Calculated properties

Formula & Theory & Remark & Result \\
\hline
F$\bar{4}$3m ErNiSb(110)/P4$_2$/mnm tin dioxide (110) heterojunction & r2SCAN+rVV10 with HSE06 band edges & 4f levels left out & hole barrier from ErNiSb into SnO$_2$ 3.33 eV; electron barrier from SnO$_2$ into ErNiSb 0.872 eV \\
P6/mmm ThNi$_2$(0001)/Pm$\bar{3}$m ZrRu(111) & r2SCAN+rVV10 & - & work of separation (WoS) 4.16 J/m^2; shortest interatomic distance across the interface 2.43 Å; Φ(ThNi$_2$) − Φ(ZrRu) 0.680 eV \\